Formula & Space group & Method & net magnetic moment μ [μ_B/atom] \\
\hline
RuRe$_2$B & Cmcm & DFT-r2SCAN & 0.00 \\
CuAg$_3$Cl$_4$ & P-43m & DFT-r2SCAN & 0.00 \\